According to r²SCAN, an O atom (bonded to 1 Ga and 2 Zn at 1.83 to 1.95 Å) in amorphous gallium-zinc oxide (2:1 Ga:Zn) (defect-free, melt-quenched sample 6) (remark: such values missed their lab check; a learned potential made the glass) has a quadrupole coupling C_Q of ¹⁷O of 4.06 MHz and a field-gradient asymmetry η of 0.75.
At the HSE06 on r2SCAN geometries level, an O atom (bonded to 3 In at 2.06 to 2.15 Å) in amorphous In-Zn oxide (In:Zn = 5:1) (defect-free, quenched sample 3) (remark: such values missed their lab check; a learned potential made the glass) shows a quadrupole coupling C_Q of ¹⁷O of 5.40 MHz.
At the HSE06 on r2SCAN geometries level, an O atom (bonded to 3 Ga at 1.82 to 2.11 Å) in amorphous Ga-Zn oxide (Ga:Zn = 5:1) (defect-free, quenched sample 5) (remark: such values missed their lab check; a learned potential made the glass) shows a quadrupole coupling C_Q of ¹⁷O of 3.63 MHz.
According to r²SCAN, an O atom (bonded to 3 Ga and 1 Zn; 2.82 Å from the defect) at an O vacancy holding two H (charge 0; as two H on metals; the missing O was bonded to 1 In, 1 Ga and 1 Zn; nearest metals Zn at 2.1 Å, Ga at 2.2 Å, In at 2.6 Å, Ga at 2.8 Å and Zn at 3.1 Å) in amorphous mixed oxide of indium, gallium and zinc in the atomic proportions 1:4:1 (remark: such values missed their lab check; a learned potential made the glass) has a quadrupole coupling C_Q of ¹⁷O of 2.25 MHz and a field-gradient asymmetry η of 0.85.
At the LAK on r2SCAN geometries level, an O atom (bonded to 1 In and 2 Ga; 2.86 Å from the defect) at an O vacancy (charge 0; the missing O was bonded to 2 In and 1 Ga; nearest metals In at 1.6 Å, Ga at 1.7 Å, In at 2.6 Å, In at 3.3 Å and In at 3.6 Å) in amorphous indium-gallium oxide (2:1 In:Ga) (remark: such values missed their lab check; a learned potential made the glass) shows a quadrupole coupling C_Q of ¹⁷O of 4.75 MHz.
According to LAK on r2SCAN geometries, an O atom (bonded to 3 Ga; to 4 Ga without the defect; 2.91 Å from the defect) at interstitial H (charge -1; as a hydroxyl; nearest metals Ga at 2.4 Å, In at 2.6 Å, Ga at 2.7 Å, Ga at 2.8 Å and Ga at 3.1 Å) in amorphous indium-gallium oxide (1:2 In:Ga) (remark: such values missed their lab check; a learned potential made the glass; metals trap two of the electrons, and in HSE06 such forms are almost never as stable as charge +1; includes a lasting rearrangement of the glass) has a quadrupole coupling C_Q of ¹⁷O of 4.60 MHz.
At the LAK on r2SCAN geometries level, an O atom (neighbours Ga at 1.93 Å (which has 5 O), In at 2.05 Å (5 O), In at 2.15 Å (5 O); 2.51 Å from the defect) at an O vacancy with one H 2.5 Å away (charge -1; as H on metal; the missing O was bonded to 2 In, 1 Ga and 1 Zn; the metals nearest to the vacant site are In at 1.6 Å, Ga at 1.7 Å, Zn at 2.3 Å, In at 2.6 Å and In at 3.5 Å) in amorphous In-Ga-Zn oxide (In:Ga:Zn = 2:3:1) (remark: such values missed their lab check; a learned potential made the glass; metals trap two of the electrons, and in HSE06 such forms are almost never as stable as charge +1) shows a quadrupole coupling C_Q of ¹⁷O of 5.14 MHz and a field-gradient asymmetry η of 0.21.
According to HSE06 on r2SCAN geometries, an O atom (bonded to 3 In and 1 Zn at 2.00 to 2.21 Å) in amorphous In-Zn oxide (In:Zn = 2:1) (defect-free, quenched sample 6) (remark: such values missed their lab check; a learned potential made the glass) has a quadrupole coupling C_Q of ¹⁷O of 3.27 MHz.
According to r²SCAN, an O atom (bonded to 2 Ga and 1 Zn; 3.17 Å from the defect) at an O vacancy holding one H (charge -1; as H on metal; the missing O was bonded to 2 Ga and 1 Zn; nearest metals Ga at 1.2 Å, Ga at 1.7 Å, Zn at 2.7 Å, Ga at 3.5 Å and Zn at 3.6 Å) in amorphous Ga-Zn oxide (Ga:Zn = 1:1) (remark: such values missed their lab check; a learned potential made the glass; metals trap two of the electrons) has a quadrupole coupling C_Q of ¹⁷O of 5.16 MHz and a field-gradient asymmetry η of 0.46.
According to r²SCAN, an O atom (bonded to 3 Ga; 2.65 Å from the defect) at interstitial H (charge +1; as a hydroxyl; nearest metals Ga at 2.4 Å, Ga at 2.5 Å, In at 2.5 Å, Ga at 2.7 Å and Ga at 3.3 Å) in amorphous indium-gallium oxide (1:5 In:Ga) (remark: such values missed their lab check; a learned potential made the glass) has a quadrupole coupling C_Q of ¹⁷O of 7.42 MHz and a field-gradient asymmetry η of 0.07.
At the r²SCAN level, an O atom (bonded to 1 In, 2 Ga and 1 Zn; 2.28 Å from the defect) at an O vacancy holding one H (charge +1; as H on metal; the missing O was bonded to 1 In, 2 Ga and 1 Zn; nearest metals Ga at 1.8 Å, In at 2.0 Å, Ga at 2.6 Å, Zn at 3.1 Å and Ga at 3.2 Å) in amorphous mixed oxide of indium, gallium and zinc in the atomic proportions 3:2:1 (remark: such values missed their lab check; a learned potential made the glass) shows a quadrupole coupling C_Q of ¹⁷O of 2.09 MHz and a field-gradient asymmetry η of 0.65.
According to LAK on r2SCAN geometries, an O atom (bonded to 1 In and 3 Zn; 3.33 Å from the defect) at an O vacancy (charge 0; the missing O was bonded to 3 In and 2 Zn; nearest metals Zn at 1.6 Å, In at 1.9 Å, In at 2.4 Å, Zn at 2.4 Å and In at 2.7 Å) in amorphous In-Zn oxide (In:Zn = 1:2) (remark: such values missed their lab check; a learned potential made the glass; includes a lasting rearrangement of the glass) has a quadrupole coupling C_Q of ¹⁷O of -1.04 MHz.